When the reaction Al-O + HF → Al-F + H-O of one molecule with one Al-O bond in amorphous MgAl2O4 (at one 1.75 Å bond picked for a low product, with the attacked Al bonded to 4 O, and the leaving O to 2 Al and 1 Mg at angles of 96° and 132° to the bond, in the product) is calculated with r²SCAN+rVV10 (remark: a learned potential made the glass; other bonds change too; the molecule falls apart with no barrier; the attacked bond doesn't fully break), the r(Al_attacked–O_leaving) is 1.76 angstrom, the separation between the Al under attack and the incoming molecule's F is 2.11 angstrom, the distance between the F of the molecule and the transferred H is 2.76 angstrom and the r(leaving O···transferred H) is 0.99 angstrom.
We ran r²SCAN+rVV10 on the reaction Al-O + H2O → Al-OH + H-O of one molecule with one Al-O bond in amorphous LaAlO3 network (at a typical 1.78 Å Al–O bond (attacked Al with CN = 4 to O, leaving O bound to 2 Al + 1 La, angles 114° and 122° to the bond), initial state with the molecule next to it) (remark: a learned potential made the glass; other bonds change too) and found that its r(Al_attacked–O_leaving) is 1.79 angstrom, its separation between the Al under attack and the incoming molecule's O is 3.50 angstrom, its distance between the O of the molecule and the transferred H is 0.99 angstrom and its r(leaving O···transferred H) is 3.14 angstrom.
When the reaction Al-O + HBr → Al-Br + H-O of one molecule with one Al-O bond in amorphous Al3O3N network (at one 1.76 Å bond picked as typical, with the attacked Al bonded to 2 O and 2 N, and the leaving O to 3 Al at angles of 93° and 137° to the bond, with the molecule beside it, before it reacts) is calculated with r²SCAN+rVV10 (remark: a learned potential made the glass; other bonds change too), the r(Al_attacked–O_leaving) is 1.78 angstrom, the separation between the Al under attack and the incoming molecule's Br is 2.77 angstrom, the distance between the Br of the molecule and the transferred H is 1.45 angstrom and the r(leaving O···transferred H) is 2.24 angstrom.